Simulation summary

the aqueous cleavage of the Si-O bond of Si(OH)3-OSi(OH)3 (a cluster model of SiO2) by F⁻, 3 further explicit waters, etchant at 1 mol/L, associative path | r2SCAN-D4/SMD//B3LYP-D4 (remark: this method missed its lab check) | relative Gibbs energy of the pre-reactive complex (25 °C, separated reactants as zero): -17.8 kJ mol⁻¹ | Gibbs free energy change at 25 °C from the separated reactants to transition state 1 (Si-F bond-forming step): 15.0 kJ mol⁻¹ | relative Gibbs energy of the intermediate adduct (25 °C, separated reactants taken as zero): 3.4 kJ mol⁻¹ | Gibbs free energy change ΔG on going from the separated reactants to the second TS (Si–O scission) at 25 °C: 39.9 kJ mol⁻¹ | Gibbs free energy of the product complex relative to the separated reactants at 25 °C: 8.3 kJ mol⁻¹
wurtzite AlN with 16.7% In on the cation sublattice, (0001) layer under equibiaxial strain of +2%, one Al<sub>40</sub>In<sub>8</sub>N<sub>48</sub> special quasi-random cell, domain-wall-free polarity inversion through the h-BN-like layered structure | DFT (r2SCAN) (remark: the same calculation in r2SCAN+rVV10 missed its lab check; real films switch at far lower fields) | intrinsic coercive field from the maximum slope of the switching path, forward: 32.2 MV/cm | homogeneous-switching coercive field from the path's steepest slope, backward: 32.1 MV/cm
HCl-adsorbed Si(100) (θ = 3.4 HCl/nm², clean starting surface: p(2×2), buckled dimers), removal of one surface atom as SiCl(g), 1.18 nm² supercell | HSE06//r2SCAN+rVV10 (remark: not checked against measurements; an upper bound) | lowest-energy removal cost among the sites examined, any ligands taken off the surface: 6.12 eV
H<sub>2</sub>S adsorbed on the hydroxylated (-111) surface of monoclinic HfO<sub>2</sub> carrying 2.3 terminal OH, 2.3 bridging OH and 2.3 H<sub>2</sub>O per nm², coverage 0.76 per nm², reacted: split into SH (on Hf) and H (on O), 1 S-H bond opened | r2SCAN+rVV10 (remark: not checked against measurements; other products may be lower) | energy change on reactive adsorption of the gas-phase molecule (negative if exothermic): -0.81 eV
reduction half-cell [Au(OH)<sub>2</sub>(H<sub>2</sub>O)<sub>2</sub>]⁺ + 2 e⁻ ⇌ [Au(OH)<sub>2</sub>]⁻ + 2 H<sub>2</sub>O (aqueous) | ωB97M-V/SMD//B3LYP-D4 with no outer waters and a literature proton hydration energy (remark: this method missed its lab check; the method's mean absolute error on like measurements is 0.49 V) | standard electrode potential vs SHE: 1.27 V
amorphous In-Ga oxide (In:Ga = 3:1), O atom (bonded to 4 In at 2.12 to 2.25 Å), defect-free, quenched sample 3 | DFT (r2SCAN) (remark: such values missed their lab check; a learned potential made the glass; the sign means little, as η is near 1) | nuclear quadrupole coupling constant C_Q of ¹⁷O: -1.47 MHz | quadrupolar asymmetry parameter η<sub>Q</sub>: 0.92
wurtzite gallium mononitride, Ga-site Al (AlGa), neutral charge state | DFT (r2SCAN) | Al off-centering distance d<sub>off</sub>: 0.01 Å
the gas-phase dissociation CrOF → CrO + F | B2GP-PLYP-D3(BJ)//ωB97X-D3(BJ) (remark: not checked against measurements; spin-contaminated) | bond dissociation energy (BDE) at 0 K: 5.73 eV
β-brass (CuZn) in Pm-3m, after r2SCAN structural relaxation | r2SCAN + Boltzmann transport with a constant mean free path (remark: not checked against measurements) | three-axis average of the transverse orbital MR at a field-mean free path product of 100 T nm: 0.72 % | three-axis average of the transverse orbital MR at a field-mean free path product of 1000 T nm: 14 % | orbital Δρ/ρ (B ∥ I, three-axis average, Bℓ = 100 T nm): 0.12 % | orbital Δρ/ρ (B ∥ I, three-axis average, Bℓ = 1000 T nm): 5.6 %
non-crystalline In–Ga–Zn oxide with [In]:[Ga]:[Zn] = 1:3:2, Ga atom (bonded to 4 O; 3.44 Å from the defect) at an O vacancy holding one H (charge -1; as H on metal; the missing O was bonded to 1 In, 1 Ga and 1 Zn; nearest metals Zn at 1.8 Å, In at 2.3 Å, Ga at 2.8 Å, Zn at 3.2 Å and Ga at 3.5 Å) | LAK on r2SCAN geometries (remark: such values missed their lab check; a learned potential made the glass; metals trap two of the electrons, and in HSE06 such forms are almost never as stable as charge +1; includes a lasting rearrangement of the glass; the sign means little, as η is near 1) | ⁷¹Ga C_Q: 6.0 MHz
CH<sub>3</sub>CH<sub>2</sub>CH<sub>2</sub>CH<sub>3</sub>* on Si-terminated CoSi<sub>2</sub>(111) | r2SCAN+rVV10//rev-vdW-DF2 (remark: the same calculation in rev-vdW-DF2 missed its lab check) | adsorption energy E<sub>ads</sub> (negative = bound): -0.37 eV | formation energy relative to CH<sub>4</sub>(g) and H<sub>2</sub>(g): 1.84 eV
2-atom Ru cluster on a θ-TaN(0001) slab whose next N plane is replaced entirely by NH, most stable isomer lying flat on the surface | DFT (PBEsol) (remark: an idealized termination; the flat form isn't level) | r<sub>min</sub>(Ru-Ru) within the cluster: 2.17 Å | minimum distance to surface N atoms: 1.93 Å | total Bader charge of the cluster: 0.52 e | sum of the Hirshfeld spin moments of the cluster atoms: 0.0 Bohr magnetons | energy to detach the cluster from the support with its shape held frozen (positive if bound): 2.94 eV